{"compound": "CsSeCN (caesium selenocyanate)", "space_group": "P4/nmm, No. 129", "method": "r2SCAN+rVV10", "calculated band gap [eV]": 4.02}
{"compound": "Pb2OS", "space_group": "P2_1/m, No. 11", "method": "r2SCAN+rVV10", "static k value": 35.8}
{"compound": "Bi2TeS2", "space_group": "R3m", "method": "DFT-r2SCAN", "optical permittivity ε_opt": 13.60, "wavenumber of the lowest optical phonon at the Γ point [cm⁻¹]": 34, "max. Gamma-point phonon frequency (incl. LO/TO splitting) [cm⁻¹]": 241, "mean polar phonon frequency [cm⁻¹]": 73}
{"compound": "SmInO3", "space_group": "P6_3cm, No. 185", "method": "DFT-r2SCAN", "static k value": 12.6}